crystal & space group & functional & remark & formation enthalpy [eV/atom] \\
\hline
PdGaAl & F$\bar{4}$3m, no. 216 & LDA & - & -0.6 \\
RhAlBr6 & C2 & r²SCAN & doubtful: it includes the strain energy of another functional's geometry & -1.1 \\
NbMoAl10 & P312 & PBEsol & - & -0.2 \\
ordered Hf$_{0.5}$Zr$_{0.5}$TaN & Imma, no. 74 & PBEsol & - & -1.2 \\
strontium gallate (SrGa$_2$O$_4$) & C2, no. 5 & r2SCAN+D3(BJ) & doubtful: it includes the strain energy of another functional's geometry & -2.5 \\
B$_4$PAsSb$_2$ & Pmm2, no. 25 & RPA@r2SCAN & - & 0.0 \\
ordered GdNiSi$_{2.5}$Ge$_{0.5}$ & Amm2, no. 38 & HSE06 & - & -0.6 \\
IrRuCuAl & F$\bar{4}$3m, no. 216 & HSE06 & doubtful: it includes the strain energy of another functional's geometry & -0.3 \\
Mg4PtPdGe2 & P-6m2 & optB86b-vdW & doubtful: it includes the strain energy of another functional's geometry & -0.5 \\
Ca$_4$GeAs & P4/mmm, no. 123 & LDA & - & -0.9 \\
CdAsP & P3m1 & LDA+SOC & doubtful: it includes the strain energy of another functional's geometry & 0.1 \\
Ag$_4$SnBi & P4/mmm, no. 123 & AM05 & - & 0.1 \\